Simulation summary

Ba₂Ru₃O₉ (barium ruthenium oxide) (space group No. 197), (111)-oriented surface, terminated by BaO₃ over 3 O by r²SCAN -> work function 4.57 eV
bridgmanite (magnesium metasilicate) (space group No. 62), erbium incorporated on the magnesium sublattice, in the growth that favours it most by r2SCAN with HSE06 band edges (remark: further charges may be stable) -> defect formation energy ΔH_D,q (q = +1, E_F = E_V) -3.34 eV, defect formation energy ΔH_D,q (q = -1, E_F = E_V) 11.72 eV
4H-SiC (space group P63mc), P on C's site next to vanadium (V, which isn't a vacancy) on Si's site by HSE06 (remark: shallow levels aren't counted) -> highest stable charge state 2 e, lowest stable charge state 0 e
Pb₄(CO₃)Cl₆·H₂O (space group No. 11), neutral hydrogen monovacancy, H-rich by r2SCAN+rVV10 -> formation enthalpy 3.05 eV
Bi₄Ta₂O₁₁ (bismuth tantalum oxide) (space group No. 2), chlorine incorporated on the oxygen sublattice, site 2i at 0.09 0.61 0.12 by HSE06 -> (+1/-1) charge transition level above the VBM 3.06 eV, (+1/-1) charge transition level below the CBM 1.00 eV
β-Si3N4 (space group P63/m), Si on N's site by HSE06 -> (+2/+1) charge transition level above the VBM 0.22 eV, (+2/+1) charge transition level below the CBM 5.55 eV, (+1/-1) charge transition level above the VBM 3.23 eV, (+1/-1) charge transition level below the CBM 2.54 eV
Rb₂PtC₂ (rubidium platinum carbide) (space group No. 164), (11-20)-oriented surface, terminated by Rb₂PtC₂ over Rb₂PtC₂, from the bulk band edges by r²SCAN -> ionization potential (IP) 2.56 eV
zinc-blende Si₀.₅Ge₀.₅, complex formed by antimony incorporated on the silicon sublattice and a hydrogen interstitial defect, an ordered alloy by r²SCAN (remark: Sb_Si–H_i can rearrange into a lower defect) -> complex binding energy (positive = bound) for Sb_Si⁺¹ + Hᵢ⁺¹ -> (Sb_Si–Hᵢ)⁺² -0.40 eV
Na₃SiSe₄ (space group No. 14), fluorine incorporated on the selenium sublattice, site 4e at 0.34 0.23 0.44, in the growth that favours it most by r2SCAN+rVV10 with HSE06 band edges (remark: further charges may be stable) -> defect formation energy ΔH_D,q (q = +1, E_F = E_V) -0.07 eV
Cu₂MgSnTe₄ (copper magnesium tin telluride) (space group No. 121), fluorine incorporated on the tellurium sublattice, in the growth that favours it most by r2SCAN+rVV10 with HSE06 band edges (remark: further charges may be stable) -> defect formation energy ΔH_D,q (q = +1, E_F = E_V) 2.09 eV, defect formation energy ΔH_D,q (q = 0, E_F = E_V) 2.51 eV, defect formation energy ΔH_D,q (q = -1, E_F = E_V) 2.78 eV
Ca₃MgO₄ (calcium magnesium oxide) (space group No. 65), calcium monovacancy, site 2a at 0 0 0 by r2SCAN with HSE06 band edges (remark: further charges may be stable) -> emission bandwidth at 300 K for electron capture by a center of charge -1 0.69 eV
alpha-aluminum oxide (space group No. 167), complex formed by yttrium incorporated on the aluminum sublattice and an aluminum monovacancy by HSE06 (remark: Y_Al–v_Al(+2) can rearrange into a lower defect; the host may rearrange around Y_Al–v_Al(+2); Y_Al–v_Al(+1) can rearrange into a lower defect; the host may rearrange around Y_Al–v_Al(+1); Y_Al–v_Al can rearrange into a lower defect) -> (+2/+1) charge transition level above the VBM 0.73 eV, (+2/+1) charge transition level below the CBM 7.37 eV
Zn₀.₆₂₅Mg₀.₃₇₅GeP₂ (space group No. 122), random solid solution by r²SCAN -> mixing enthalpy ΔH_mix 10.6 meV per atom, interaction parameter of mixing Ω_mix 0.181 eV per shared site, crystal density 3.70 g cm⁻³, deviation from Vegard's law, (V − V_Vegard)/V_Vegard 0.0 %
c-boron nitride, complex formed by silicon incorporated on the boron sublattice and silicon incorporated on the boron sublattice by HSE06 -> complex binding energy (positive = bound) for Fermi level at the valence band maximum -0.87 eV, complex binding energy (positive = bound) for Fermi level in the middle of the gap -0.87 eV, complex binding energy (positive = bound) for Fermi level at the conduction band minimum 2.07 eV, complex binding energy (positive = bound) for neutral defects 2.25 eV
MnP2S8 (space group P-1) by HSE06 -> calculated band gap energy E_g of the free-standing monolayer 1.01 eV
BaCuTe2O7 (space group Ama2) by r²SCAN -> net magnetization 0.00 μB/atom
Chevrel-phase LaMo₆Se₈, paired La-on-Mo and Mo-on-La antisites, charge: 0 by r²SCAN (remark: ends as another defect, in which an exchanged atom lies far from the site that it was given) -> ΔE for site exchange of a nearby atom pair 4.71 eV
rock-salt CaSe (space group Fm-3m), interstitial H, in the growth that favours it most by r2SCAN+rVV10 with HSE06 band edges -> formation energy with the Fermi level at midgap 2.25 eV
tantalum tetratelluride(100) (space group No. 124), terminated by Te over Te and Ta by r2SCAN+rVV10 -> work function 4.86 eV
beta-zinc diphosphate (space group No. 12), self-trapped electron polaron by r²SCAN (remark: no self-trapped carrier was found) -> self-trapping energy 0.00 eV
aluminium tantalate (space group No. 109), silicon incorporated on the aluminum sublattice, in the growth that favours it most by r2SCAN with HSE06 band edges (remark: further charges may be stable) -> formation energy with the Fermi level at midgap -0.08 eV
ordered In₀.₂₅Al₀.₇₅Sb (space group No. 215), aluminum self-interstitial, in the growth that favours it most by r2SCAN+rVV10 with HSE06 band edges (remark: further charges may be stable) -> defect formation energy ΔH_D,q (q = +3, E_F = E_V) 1.43 eV, defect formation energy ΔH_D,q (q = +2, E_F = E_V) 1.51 eV, defect formation energy ΔH_D,q (q = +1, E_F = E_V) 1.86 eV, defect formation energy ΔH_D,q (q = 0, E_F = E_V) 3.34 eV
Ca₂NiPtO₆ (calcium nickel platinum oxide) (space group No. 12) by r²SCAN -> net magnetization 0.00 μB/atom
orthorhombic perovskite YGaO₃, oxygen monovacancy, site 8d at 0.2 0.55 0.7 by r2SCAN with HSE06 band edges (remark: further charges may be stable) -> emission linewidth at 300 K for hole capture by the +1 charge state 0.65 eV
Sr6Pd5O15 (space group C2), Cl on O's site, site 4c at 0.14 0.85 0.85, in equilibrium with the phases into which the crystal would decompose by r2SCAN with HSE06 band edges (remark: further charges may be stable) -> defect formation energy ΔH_D,q (q = +1, E_F = E_V) 0.27 eV, defect formation energy ΔH_D,q (q = 0, E_F = E_V) 1.72 eV
beta-V₄As₃(20-1), terminated by half a plane of V over VAs by r²SCAN -> work function 3.99 eV
Sr₂CrMoO₆ (strontium chromium molybdenum oxide) (space group No. 12), (20-1)-oriented surface, terminated by half a plane of Cr over 2 O, from the bulk band edges by HSE06 -> ionization potential (IP) 3.15 eV
intermetallic LaMn₄Al₈(100) (space group No. 139), terminated by LaAl₄ over Al by r²SCAN -> work function 3.94 eV
Fe₈Al₂Si (iron aluminum silicide) (space group No. 12), neutral iron monovacancy, site 4i at 0.36 0 0.83, Fe-rich by r²SCAN -> defect formation energy (no ionic relaxation) 1.22 eV, net magnetic moment change Δμ -2.2 μ_B
AgCd2AlO4 (space group I-42m), Cd vacancy, in equilibrium with the phases into which the crystal would decompose by r2SCAN with HSE06 band edges (remark: further charges may be stable) -> formation energy with the Fermi level at midgap 3.29 eV
chalcopyrite MgSnAs₂, tin monovacancy, in the growth that favours it most by r2SCAN+rVV10 with HSE06 band edges (remark: further charges may be stable) -> defect formation energy ΔH_D,q (q = +2, E_F = E_V) 1.63 eV, defect formation energy ΔH_D,q (q = +1, E_F = E_V) 1.77 eV, defect formation energy ΔH_D,q (q = 0, E_F = E_V) 2.07 eV, defect formation energy ΔH_D,q (q = -1, E_F = E_V) 3.64 eV, defect formation energy ΔH_D,q (q = -2, E_F = E_V) 4.82 eV
SrMg₂Sb₂ (strontium magnesium antimonide) (space group No. 164), strontium monovacancy by r2SCAN+rVV10 with HSE06 band edges -> (0/-1) charge transition level above the VBM 0.04 eV, (0/-1) charge transition level below the CBM 1.47 eV, (-1/-2) charge transition level above the VBM 0.14 eV, (-1/-2) charge transition level below the CBM 1.36 eV